Within r2SCANh, cyclododecasulfur (S) (+3% biaxial strain in the (001) plane, other dimensions held) is found to have a computed band gap of 3.16 eV. Experimentally, unstrained S (Fddd) has a band gap of 2.5 eV. Cl5 Nb1 Rb2 Se1 [I4mm] was studied in DFT (PBEsol), where its computed band gap equals 1.43 eV. Cd1 Ga4 P4 S1 [R3m] (+1.5% biaxial strain in the (10-10) plane) was studied in DFT (PBEsol), where its computed band gap equals 1.19 eV. Within r2SCANh, Mg7 Pb1 S6 Se2 [P3m1] (on the lattice of CdMg7S6Se2) is found to have a computed band gap of 2.37 eV. Al2 Ba1 O6 Ti1 [P2_1/c] (at 2.5 GPa) was studied in LAK, where its computed band gap equals 3.49 eV. In1 Pd2 Sb1 Ti2 [Ama2] (at 2.5 GPa) was studied in HSE06 hybrid DFT, where its computed band gap equals 0.75 eV. NaZnPbSb [F-43m] (on the lattice of NaHgPbSb) was studied in LAK, where its computed band gap equals 0.15 eV. Co3 Ni1 Si8 [Cmmm] (-1.6% biaxial strain in the (001) plane) was studied in TPSS, where its computed band gap equals 0.00 eV. Ca1 Cd1 Se3 Zn1 [Imm2] was studied in HSE06 hybrid DFT, where its computed band gap equals 2.31 eV. Hf3 S5 Se5 Ti2 [Cm] (-2% biaxial strain in the (010) plane) was studied in HSE06+D3(BJ), where its computed band gap equals 0.58 eV. Fe2 Ir2 Pd3 [R3m] was studied in PBEsol+DMFT, where its computed band gap equals 0.00 eV. Ga2 In2 P1 Sb3 [P3m1] (at 4 GPa) was studied in DFT (PBEsol), where its computed band gap equals 0.00 eV.